| compound | space group | functional | heat of formation [eV atom⁻¹] | expt. |
|---|---|---|---|---|
| Cl9PSe | P4/nmm | r2SCAN+D4 | -0.66 | - |
| Cu2GaSr2 | C2/c | r²SCAN | -0.19 | - |
| BaCu2NaSb2 | P-3m1 | r²SCAN | -0.53 | - |
| dysprosium metaborate | C2 | r²SCAN | -2.94 | - |
| cubic aluminum phosphide | - | r²SCAN | -0.75 | formation enthalpy = -166.5 kJ/mol (single crystal, 298 K) |
| Cl6HfHg2 | P-1 | rev-vdW-DF2 | -1.37 | - |
| Al4Pt3Rb | P4/mmm | r²SCAN | -0.74 | - |
| K2P3 | Fmmm | r²SCAN | -0.57 | - |